According to r²SCAN, a self-trapped hole in LiNbO3-type ZnSnO3 (R3c) has a trapping energy of 0.37 eV, a level above valence band of 1.02 eV and a distortion energy of 0.65 eV.
According to r2SCAN+rVV10, a random solid solution of Ga0.733Au0.267Sb (F-43m) (remark: Its Au was calculated without spin, though such an ion may have a moment. In our three tests the state with spin was the lower, so these values may be a wrong state's) has a mean nearest neighbour distances (Ga–Sb) of 2.64 Å and a mean nearest neighbour distances (Au–Sb) of 2.66 Å.
At the HSE06 level, a complex of a Li atom occupying a Zn lattice site and a Si atom occupying a Ga lattice site in ZnGaInO4 (P2/m) (an ordered alloy) (remark: shallow levels aren't counted) shows a highest stable charge of 1 e and a lowest stable charge of 0 e.
At the r2SCAN with HSE06 band edges level, a F atom occupying a Te lattice site in In2Cu2TeS3 (C2) (in the growth that favours it most) (remark: further charges may be stable) shows a formation energy with Fermi level in mid gap of 0.80 eV.
According to DD-RSH-CAM, a Si atom occupying a Ga lattice site in Ga5Y3O12 (Ia-3d) (site 24d at 0.38 0 0.25) has a transition level above valence band (+1/0) of 6.77 eV and a transition level below conduction band (+1/0) of 0.03 eV.
According to r2SCAN with HSE06 band edges, a Cl atom occupying an O lattice site in γ-Ca3P2O8 (site 18h at 0.16 0.84 0.57) has a transition level above valence band (+1/-1) of 4.85 eV and a transition level below conduction band (+1/-1) of 2.63 eV.
According to r²SCAN, the (100) surface of FePt2Zn (P4/mmm) (ending in half a plane of Pt over FeZn) has a surface energy of 1.99 J/m2.
At the r2SCAN with HSE06 band edges level, a C atom occupying a N lattice site in P4ON6 (Pnnm) (site 4g at 0.1 0.14 0, in equilibrium with the phases into which the crystal would decompose) (remark: further charges may be stable) shows a formation energy with Fermi level at valence band top (charge 0) of 2.04 eV and a formation energy with Fermi level at valence band top (charge -1) of 4.25 eV.
At the r2SCAN+rVV10 with HSE06 band edges level, a Hg monovacancy in Hg3MgS4 (P-43m) (in the growth that favours it most) (remark: further charges may be stable) shows a formation energy with Fermi level at valence band top (charge +4) of 0.08 eV, a formation energy with Fermi level at valence band top (charge +3) of 0.47 eV, a formation energy with Fermi level at valence band top (charge +2) of 0.65 eV, a formation energy with Fermi level at valence band top (charge 0) of 1.90 eV and a formation energy with Fermi level at valence band top (charge -2) of 3.36 eV.
At the r2SCAN with HSE06 band edges level, Tb on Ba's site in Ba3Te2O9 (P63/mmc) (site 2c at 1/3 2/3 0.25, in the growth that favours it most) shows a formation energy with Fermi level in mid gap of 1.59 eV.
At the DD-RSH-CAM level, a Cl atom occupying an O lattice site in Cs2SO4 (Pnma) (site 4c at 0.44 0.25 0.59) shows a transition level above valence band (+1/0) of 5.40 eV, a transition level below conduction band (+1/0) of 4.51 eV, a transition level above valence band (0/-1) of 5.60 eV and a transition level below conduction band (0/-1) of 4.31 eV.
According to r2SCAN with HSE06 band edges, Al on Mg's site in MgCdO2 (Cm) (site 2a at 0.26 0 0.76, in the growth that favours it most) (remark: Its formation energy is below zero at every Fermi level, so either the crystal takes up this defect in bulk, or a competing phase that would limit it isn't listed) has a formation energy with Fermi level at valence band top (charge +1) of -2.64 eV and a formation energy with Fermi level at valence band top (charge 0) of -0.28 eV.